- YFe$_4$Al$_8$ [I4/mmm, #139]: r²SCAN largest atomic magnetic moment 2.00 Bohr magnetons, magnetization 0.43 T, abs(P(E$_F$)) 45 %, magnetic energy difference ΔE = E$_{other}$ − E$_{FM}$ (lowest-energy other order) 6 meV per magnetic atom